GGA-PBEsol predicts that rhombohedral Pt-Cu compound PtCu6(10-11) surface (#148) (film thickness 12.9 Å) has a surface energy per unit area of 1.92 J/m^2.
GGA-PBEsol gives tetragonal Mo-Ir-Al compound MoIr3Al2(101) surface (#123) (film thickness 13.8 Å) a surface energy per unit area of 2.92 J/m^2.
r²SCAN gives monoclinic W-Mo compound W2Mo9(100) surface (#12) (film thickness 9.6 Å) a surface energy per unit area of 3.32 J/m^2.
r²SCAN predicts that the (11-20) surface of Hf2GaN (R-3m) (7.9 Å film) has a surface energy per unit area of 2.01 J/m^2.
HSE gives rhombohedral Ru-Ni compound Ru5Ni(10-10) surface (#155) (film thickness 5.3 Å) (remark: doubtful: it includes the strain energy of another functional's geometry) a surface energy per unit area of 3.38 J/m^2.
r²SCAN gives the (010) surface of Mg3Se2Te (Cc) (19.4 Å film) a surface energy per unit area of 0.45 J/m^2.
GGA-PBEsol predicts that rhombohedral V-Mn-Al compound V3Mn2Al2(10-11) surface (#166) (film thickness 7.0 Å) has a surface energy per unit area of 3.23 J/m^2.
GGA-PBEsol gives tetragonal Cs2NbSeCl5(100) surface (#107) (film thickness 10.9 Å) a surface energy per unit area of 0.09 J/m^2.
r2SCAN+D3(BJ)-ATM predicts that a (100)-oriented surface of orthorhombic Y3CuO (yttrium copper oxide) (#63) (film thickness 5.3 Å) (remark: doubtful: it includes the strain energy of another functional's geometry) has a surface energy per unit area of 1.40 J/m^2.
r²SCAN gives monoclinic Hg3ZrSe2Br6(001) surface (#14) (film thickness 6.8 Å) a surface energy per unit area of 0.23 J/m^2.
GGA-PBEsol gives a (11-20)-oriented surface of trigonal RbK5P2 (rubidium potassium phosphide) (#156) (film thickness 5.7 Å) a surface energy per unit area of 0.17 J/m^2.
PET-OMAD-S (machine-learned potential) gives the (110) surface of RhSn4 (Ccce) (11.1 Å film) a surface energy per unit area of 0.79 J/m^2.
EAM (force field) predicts that orthorhombic Ti-Ta-W compound TiTaW2(010) surface (#44) (film thickness 4.5 Å) has a surface energy per unit area of 1.98 J/m^2.
HSE12s predicts that the (100) surface of HfFe4Ge2 (P42/mnm) (3.5 Å film) (remark: doubtful: it includes the strain energy of another functional's geometry) has a surface energy per unit area of 1.59 J/m^2.
WC gives tetragonal Ba2GeO4(001) surface (#139) (film thickness 19.4 Å) (remark: doubtful: it includes the strain energy of another functional's geometry) a surface energy per unit area of 0.42 J/m^2.
HSE predicts that monoclinic RbO2F2(010) surface (#12) (film thickness 4.4 Å) (remark: doubtful: it includes the strain energy of another functional's geometry) has a surface energy per unit area of 0.13 J/m^2.
r2SCAN+D3(BJ) predicts that the (11-20) surface of Mg2Cd2S3Te (P3m1) (10.5 Å film) has a surface energy per unit area of 0.48 J/m^2.
PET-OMAD-S (machine-learned potential) predicts that the (100) surface of Sc2In3GaN6 (C2/m) (4.8 Å film) has a surface energy per unit area of 1.97 J/m^2.
r²SCAN gives hexagonal Sc-Pt-Ag compound Sc3Pt2Ag3(10-10) surface (#189) (film thickness 12.5 Å) a surface energy per unit area of 1.77 J/m^2.
HSE predicts that the (010) surface of ScSeS (P-1) (9.6 Å film) has a surface energy per unit area of 0.23 J/m^2.
r2SCAN+D3(BJ)-ATM predicts that tetragonal Cs2IrClBr5(100) surface (#107) (film thickness 14.7 Å) (remark: doubtful: it includes the strain energy of another functional's geometry) has a surface energy per unit area of 0.18 J/m^2.
GGA-PBEsol gives the (010) surface of V3Se4 (C2/m) (8.3 Å film) (remark: not the ground state; doubtful) a surface energy per unit area of 0.99 J/m^2.
HISS predicts that a (10-10)-oriented surface of hexagonal CrGe (chromium germanide) (#191) (film thickness 10.0 Å) (remark: doubtful: it includes the strain energy of another functional's geometry) has a surface energy per unit area of 1.81 J/m^2.
GGA-PBEsol gives cubic Ir-Rh-Zn-Al compound IrRhZnAl(110) surface (#216) (film thickness 4.2 Å) a surface energy per unit area of 2.32 J/m^2.
GGA-PBEsol gives a (100)-oriented surface of tetragonal CaCoNiGe2 (calcium cobalt nickel germanide) (#119) (film thickness 5.9 Å) a surface energy per unit area of 1.48 J/m^2.
HSE gives tetragonal Ta-W-Mo compound Ta4W5Mo(110) surface (#123) (film thickness 9.0 Å) (remark: doubtful: it includes the strain energy of another functional's geometry) a surface energy per unit area of 3.30 J/m^2.
optB88-vdW predicts that a (101)-oriented surface of tetragonal BaScAs (barium scandium arsenide) (#129) (film thickness 4.0 Å) (remark: doubtful: it includes the strain energy of another functional's geometry) has a surface energy per unit area of 0.72 J/m^2.
r²SCAN predicts that a (010)-oriented surface of monoclinic Mg2CdSe3 (magnesium cadmium selenide) (#9) (film thickness 12.7 Å) has a surface energy per unit area of 0.46 J/m^2.
HSE gives the (10-11) surface of Li2CaAg2As2 (R-3m) (11.2 Å film) (remark: doubtful: it includes the strain energy of another functional's geometry) a surface energy per unit area of 0.81 J/m^2.
HSE predicts that a (010)-oriented surface of monoclinic Sr2Ga2Ge (strontium gallium germanide) (#12) (film thickness 4.2 Å) (remark: doubtful: it includes the strain energy of another functional's geometry) has a surface energy per unit area of 0.71 J/m^2.
PET-OMat-S (machine-learned potential) predicts that monoclinic Ag-Cu compound AgCu(001) surface (#11) (film thickness 6.0 Å) has a surface energy per unit area of 1.08 J/m^2.
GGA-PBEsol predicts that the (110) surface of MgAgBi (F-43m) (7.0 Å film) has a surface energy per unit area of 0.63 J/m^2.